Computed values

Within transition-state theory on rev-vdW-DF2//r2SCAN+rVV10, the reaction Ru(EtCp)2 → Ru(EtCp)* + EtCp* (Ru(EtCp)2 = bis(ethylcyclopentadienyl)ruthenium) at a full inhibitor layer of butyltrihydroxysilane (bound by Si(nBu)(OH)3 → SiC4H11O3* + ½ H2; 5.4 per nm²), less one molecule per cell, on clean Cu(111) (A = 1.48 nm², P = 10 Pa) (remark: not checked against measurements; a surface atom is drawn up, over an unknown barrier; from a constrained structure, not a true saddle; the inhibitors move aside, over an unknown barrier; the reference layer relaxed to a lower form; with estimated vibrations) is found to have a log10 of the surface reaction rate constant relative to the adsorbed state, k in s⁻¹, T = 250 °C of -23.8.